DFT results

Calculations on the reaction C2H5S2* → C2H5S* + S* at a full inhibitor layer of 1,2-ethanedithiol (bound by ethanedithiol → C2H5S2* + ½ H2; 3.4 per nm²) on bare W(110) surface (1.48 nm² cell) with transition-state theory on optB88-vdW//r2SCAN+rVV10 (remark: r2SCAN+rVV10 missed its lab check on layers' densities and losses; faster ways of decomposing weren't searched; the product can fall back, so it assumes a further step that takes 1 s; the products may lie far above their lowest places; with estimated vibrations) yield a log10 of the net turnover frequency in s⁻¹ at 150 °C, neglecting competing reactions of 9.0, a log10 of the net turnover frequency in s⁻¹ at 250 °C, neglecting competing reactions of 7.2, a log10 of the net turnover frequency in s⁻¹ at 350 °C, neglecting competing reactions of 6.0 and a log10 of the net turnover frequency in s⁻¹ at 450 °C, neglecting competing reactions of 5.1.

With rev-vdW-DF2//r2SCAN+rVV10, we obtain for the reaction Hf(NMe2)4 → HfC8H24N4(H)* (in which the surface's O-H bond parts, with what it took from the surface in brackets; Hf(NMe2)4 = tetrakis(dimethylamido)hafnium) at a full inhibitor layer of butyltrihydroxysilane (bound by Si(nBu)(OH)3 + OH* → SiC4H11O3* + H2O; 4.2 per nm²), less one molecule per cell, on a-HfO₂ slab with 6.7 surface OH per nm² (1.19 nm² cell) (remark: not checked against measurements; from a constrained structure, not a true saddle; one patch of a glass that a learned potential made; the reference layer relaxed to a lower form) a transition-state energy relative to the separated reactants of -0.47 eV and an activation energy from the adsorbed state of 0.41 eV.

With transition-state theory on optB88-vdW//r2SCAN+rVV10, we obtain for the reaction Ru(acac)2(CO)2 → Ru(acac)(CO)2* + acac* (Ru(acac)2(CO)2 = bis(acetylacetonato)dicarbonylruthenium) at a full inhibitor layer of butanethiol (bound by BuSH → C4H9S* + ½ H2; 6.1 per nm²) on bare Cu(111) (1.48 nm² cell, gas at 10 Pa) (remark: not checked against measurements; a surface atom is drawn up, over an unknown barrier; from a constrained structure, not a true saddle; its electronic state is in doubt; the final products' energy is unknown; with estimated vibrations) a log10 of the net turnover frequency in s⁻¹ at 150 °C, neglecting competing reactions of -25.7, a log10 of the net turnover frequency in s⁻¹ at 250 °C, neglecting competing reactions of -21.2 and a log10 of the net turnover frequency in s⁻¹ at 350 °C, neglecting competing reactions of -18.1.

Calculations on bis(cyclopentadienyl)dimethylhafnium adsorbed on a full inhibitor layer of acetylacetone (enol) (bound by Hacac → C5H7O2* + ½ H2; 2.5 per nm²), less one molecule per cell, on bare Ru(0001) (1.57 nm² cell, gas at 10 Pa) with transition-state theory on rev-vdW-DF2//r2SCAN+rVV10 (remark: not checked against measurements; with estimated vibrations) yield a log10 of the equilibrium fractional coverage by the intact molecule at 250 °C, ignoring reactions of -5.5.

With HSE06-D3(BJ)//r2SCAN+rVV10, we obtain for the reaction [C8H17O3P]H* + Ru(EtCp)2 → [C8H17O3P]Ru(EtCp)* + EtCpH (Ru(EtCp)2 = bis(ethylcyclopentadienyl)ruthenium) at a full inhibitor layer of octylphosphonic acid (bound by OctPO3H2 + NH2* → PC8H18O3* + NH3; 4.3 per nm²) on amorphous Si3N4 with 4.3 NH2 and 4.3 NH per nm² (1.16 nm² cell) (remark: not checked against measurements; from a constrained structure, not a true saddle; its edge-sharing tetrahedra may be unusually reactive; one patch of a glass that a learned potential made; the slab has a lower form) a transition-state energy relative to the separated reactants of 7.54 eV and an activation energy from the adsorbed state of 8.14 eV.

Calculations on the reaction C6H4N3* + H2 → benzotriazole + H* at a full inhibitor layer of benzotriazole (bound by benzotriazole → C6H4N3* + ½ H2; 5.0 per nm²) on bare TiN(100) (1.78 nm² cell, gas at 10 Pa) with transition-state theory on r2SCAN+rVV10 (remark: this method missed its lab check on layers' densities and losses) yield a log10 of the rate coefficient for desorption of the gaseous product in s⁻¹ at 250 °C of 0.5 and a log10 of the reactive sticking coefficient at 250 °C of -15.2.

Calculations on the reaction Si-H* + MoO2(acac)2 → Si-(MoO2(acac)2·H)* (MoO2(acac)2 = bis(acetylacetonato)dioxomolybdenum) on H-terminated Si(100)-(2×1), one H per surface dimer atom (2.36 nm² cell, gas at 10 Pa) with transition-state theory on optB88-vdW//r2SCAN+rVV10 (remark: r2SCAN+rVV10 missed its lab check on sticking probabilities; a spin crossing wasn't calculated; the path was followed in a higher electronic state) yield an Arrhenius activation energy Ea with the adsorbed state as initial state, T = 250 °C of 0.98 eV, a log10 of the rate constant from the adsorbed state in s⁻¹ at 250 °C of 2.4, a log kb (base 10, backward reaction, s⁻¹) at 250 °C of -0.5 and a log10 of the reactive sticking coefficient at 250 °C of -6.8.

With r2SCAN+rVV10, we obtain for bis(ethylcyclopentadienyl)ruthenium adsorbed on a full inhibitor layer of butanethiol (bound by BuSH → C4H9S* + H*; 0.7 per nm²) on dehydrated amorphous SiO₂ with 1.4 free OH groups per nm² and strained, exposed Si atoms (1.45 nm² cell) (remark: one patch of a glass that a learned potential made; the slab has a lower form) a nearest-neighbour distance from the molecule's Ru to surface H of 2.56 Å, a vertical position of the precursor's Ru atom relative to the topmost non-hydrogen atom of the unperturbed layer, positive above of 1.6 Å and a net charge of the adsorbed molecule by Bader charge analysis of 0.07 e.

With transition-state theory on rev-vdW-DF2//r2SCAN+rVV10, we obtain for tricarbonyl(trimethylenemethane)ruthenium adsorbed on a full inhibitor layer of (dimethylamino)trimethylsilane (bound by SiMe3(NMe2) → SiC5H14N* + ½ H2; 1.9 per nm²) on bare Ir(111) surface (1.59 nm² cell) (remark: not checked against measurements; it binds more strongly between the inhibitors; rates may be too high at low temperature; with estimated vibrations) a log10(k_des/s⁻¹) for molecular desorption at 150 °C of 12.6.

Calculations on tetrakis(tert-butoxo)hafnium adsorbed on a-Si₂N₂O with NH₂, OH and NH surface densities of 1.7, 3.4 and 3.4 nm⁻² (1.18 nm² cell, gas at 10 Pa) with transition-state theory on ωB97M-V//r2SCAN+rVV10 (remark: not checked against measurements; a lower, reacted state exists; crowded by its periodic images; one patch of a glass that a learned potential made; the slab has a lower form) yield a log10 of the equilibrium fractional coverage by the intact molecule at 250 °C, ignoring reactions of -5.1.

Calculations on MoO2Cl2 adsorbed on a full inhibitor layer of butanethiol (bound by BuSH → C4H9S* + ½ H2; 5.0 per nm²), less one molecule per cell, on Mo(110)-(2×1)-O (0.5 ML, threefold hollow sites) (1.82 nm² cell) with r2SCAN+rVV10 (remark: not checked against measurements; the reference layer relaxed to a lower form) yield a non-dissociative adsorption energy (negative if bound) of -0.67 eV.

Calculations on the reaction Mo(NtBu)2(NMe2)* + H2 → MoH(NtBu)2* + HNMe2 on a-Ta₂O₅ with chemisorbed Mo(NtBu)2(NMe2) (OH: 4.7 nm⁻², bound through O, formed from Mo(NtBu)2(NMe2)2 + O-H* with HNMe2 released) (1.27 nm² cell, gas at 10 Pa) with transition-state theory on r2SCAN+rVV10 (remark: not checked against measurements; one patch of a glass that a learned potential made; the reference surface relaxed to a lower form; the slab has a lower form) yield a log10 of the net turnover frequency in s⁻¹ at 150 °C, neglecting competing reactions of -10.7, a log10 of the net turnover frequency in s⁻¹ at 250 °C, neglecting competing reactions of -8.2, a log10 of the net turnover frequency in s⁻¹ at 350 °C, neglecting competing reactions of -6.5 and a log10 of the net turnover frequency in s⁻¹ at 450 °C, neglecting competing reactions of -5.3.

Calculations on the reaction CoCp(CO)2 → Co(C5H5)(CO)* + CO* (CoCp(CO)2 = dicarbonyl(cyclopentadienyl)cobalt) at a full inhibitor layer of (dimethylamino)trimethylsilane (bound by SiMe3(NMe2) → SiC5H14N* + ½ H2; 2.0 per nm²), less one molecule per cell, on bare Co(0001) surface (1.47 nm² cell, gas at 10 Pa) with transition-state theory on r2SCAN+rVV10 (remark: not checked against measurements; the product can fall back, so it assumes a further step that takes 1 s; with estimated vibrations) yield a log10 of the net turnover frequency in s⁻¹ at 150 °C, neglecting competing reactions of 3.7, a log10 of the net turnover frequency in s⁻¹ at 250 °C, neglecting competing reactions of 3.1 and a log10 of the net turnover frequency in s⁻¹ at 350 °C, neglecting competing reactions of 2.7.

Calculations on the reaction Ru(tmm)(CO)3 → Ru(tmm)(CO)2* + CO (Ru(tmm)(CO)3 = tricarbonyl(trimethylenemethane)ruthenium) at a full inhibitor layer of acetic acid (bound by AcOH + OH* → C2H3O2* + H2O; 4.1 per nm²), less one molecule per cell, on amorphous MoO₃ with 4.1 OH/nm² (model of the native oxide on Mo) (1.46 nm² cell, gas at 10 Pa) with transition-state theory on HSE06-D3(BJ)//r2SCAN+rVV10 (remark: not checked against measurements; a structure isn't fully relaxed; from a constrained structure, not a true saddle; one patch of a glass that a learned potential made; the reference layer relaxed to a lower form; the separated products may be too high; with estimated vibrations) yield a log10 of the net turnover frequency in s⁻¹ at 250 °C, neglecting competing reactions of -12.1 and a log10 of the net turnover frequency in s⁻¹ at 350 °C, neglecting competing reactions of -10.1.

With HSE06-D3(BJ)//r2SCAN+rVV10, we obtain for the reaction [C6H6N]* + ZnEt2 → Et* + [C6H6N]ZnEt (ZnEt2 = diethylzinc) at a full inhibitor layer of aniline (bound by aniline + OH* → C6H6N* + H2O; 4.5 per nm²) on amorphous Al2O3 with 7.2 OH per nm² (1.11 nm² cell) (remark: not checked against measurements; a higher saddle may lie on the way; one patch of a glass that a learned potential made; the slab has a lower form) a transition-state energy relative to the separated reactants of 2.12 eV and an activation energy from the adsorbed state of 2.62 eV.

Calculations on the reaction Ru(acac)2(CO)2 → RuC12H14O6* (in which the surface's O-H bond parts; Ru(acac)2(CO)2 = bis(acetylacetonato)dicarbonylruthenium) on native oxide of Co metal (wurtzite CoO(0001) model, 5.7 bridging OH groups per nm²) (1.40 nm² cell) with optB88-vdW//r2SCAN+rVV10 (remark: r2SCAN+rVV10 missed its lab check on barriers; this method nearly closes the oxide's gap) yield a transition-state energy relative to the separated reactants of -0.26 eV.

Calculations on the reaction O-H* + Ru(tmm)(CO)3 → O-Ru(CO)3(tmm·H)* (Ru(tmm)(CO)3 = tricarbonyl(trimethylenemethane)ruthenium) at a full inhibitor layer of ethanol (bound by EtOH + OH* → C2H5O* + H2O; 4.5 per nm²), less one molecule per cell, on hydroxylated monoclinic ZrO₂(1̄11) with 4.5 bridging OH nm⁻² (1.33 nm² cell) with optB88-vdW//r2SCAN+rVV10 (remark: not checked against measurements; other bonds change too) yield a final-state energy with products adsorbed, relative to reactants at infinite separation of -1.05 eV.